DFT results

1. dinickel silicide in Pnma, #62, bound P–vacancy pair, with the vacancy on the Si site,: r²SCAN+rVV10 on rescaled r²SCAN geometries (remark: not checked against measurements; the lowest interstitial has a host atom off its site, which may take a high barrier to reach; in the undisturbed crystal it would dissolve less, bind to vacancies more strongly and perhaps move faster) log10 of the vacancy concentration per host atom required to trap 50% of the P at 100 °C -70.0, log10 of the vacancy concentration per host atom required to trap 50% of the P at 400 °C -39.1, log10 of the vacancy concentration per host atom required to trap 50% of the P at 800 °C -24.8